According to GGA-PBEsol, the Y-Pd-Au compound YPdAu4 [#216] has an incompressibility of 148 GPa.
According to GGA-PBEsol, In2Al10AsP7Sb4 [#8] (cell parameters taken from Ga2Al10AsP7Sb4) (remark: doubtful: the gap is so narrow that the bands may be crossed or inverted) has a computed Eg^dir of 0.027 eV.
At the OFR2 level, chromium hafnium niobium nitride (CrHf2NbN4) [#12] (cell parameters taken from CrTi2NbN4) shows a net magnetization of 0.20 μB/atom.
At the r²SCAN level, In2BiO5 [C2/c] shows a D(E) averaged from about 0.4 eV below to about 0.4 eV above EF of 0.256 states/eV per atom.
At the GW (G0W0@HSE06) level, zirconium sulfide (ZrS2) [#186] shows a computed band gap of 2.19 eV. In experiments on ZrS2 (P-3m1), the band gap is 1.82 eV.
At the r²SCAN level, ordered LaAgAl0.5In0.5Ga2 [#25] shows a ρ of 7.073 g cm⁻³, a mean nearest-neighbour (NN) spacing of 2.721 Å, a unit-cell parameter a of 4.369 Å, a b lattice parameter of 4.382 Å, a unit-cell parameter c of 11.21 Å and a ⟨d⟩ from the Ag site to its 5 NNs of 2.616 Å.
At the HSE12s level, the Ti-Ir-Co compound Ti2IrCo [#166] shows a mean atomic volume of 14.4 Å^3/atom.
According to r²SCAN, WSi7C8 [#156] has a D(E) averaged from about 0.4 eV below to about 0.4 eV above EF of 0.116 states/eV per atom.
According to evGW0@r2SCAN, SeO2 [#135] (uniaxial strain ∥ [100]: -3.6%) has a computed band gap of 5.62 eV.
According to rVV10, CTe2 [#136] has a computed Eg^dir of 1.310 eV.
According to SCAN, calcium nickel silicide (CaNiSi2) [#65] (remark: doubtful: it includes the strain energy of another functional's geometry) has an energy difference ΔE with respect to the Cmcm phase of 38.55 meV/atom.
At the SCAN level, a sheet of InGa2TeSe2 (uniaxial ΔL/L0 = +2% along the in-plane direction orthogonal to a shortest lattice vector) (remark: doubtful) shows an EA of 4.01 eV.